ordered Sc0.5Al0.5N (P4/mmm), -0.8% (110) biaxial strain; GGA-PBEsol; volume 9.8 Å³ per atom
AlIn2N2As (Pm), -1.6% (010) biaxial strain; MACE-MPA-0 (machine-learned potential); volume 17.1 Å³ per atom